DFT results

[r2SCAN] amorphous-SiO₂/mostly crystalline HfO₂ interface with an oxide layer of Mo and Ge in a 75:25 ratio (remark: a learned potential made the glass): shift in threshold voltage = -0.179 V, Δt (thickness added to the stack) = 4.104 angstrom, energy difference ΔE per cation relative to the parent oxide crystal = -0.004 eV
[r2SCAN] amorphous SiO2/largely crystalline HfO2 with an oxide layer of 75% Li and 25% Al (remark: a learned potential made the glass): shift in threshold voltage = -0.633 V, Δt (thickness added to the stack) = 1.198 angstrom, energy difference ΔE per cation relative to the parent oxide crystal = -0.407 eV
[r2SCAN] amorphous SiO2/largely crystalline HfO2 with an oxide layer of 75% Bi and 25% La (remark: a learned potential made the glass): shift in threshold voltage = -0.705 V, Δt (thickness added to the stack) = 3.059 angstrom, energy difference ΔE per cation relative to the parent oxide crystal = -0.476 eV
[r2SCAN] amorphous-SiO₂/mostly crystalline HfO₂ interface with an oxide layer of Ca and La in a 75:25 ratio (remark: a learned potential made the glass): shift in threshold voltage = -0.811 V, Δt (thickness added to the stack) = 2.264 angstrom, energy difference ΔE per cation relative to the parent oxide crystal = -0.595 eV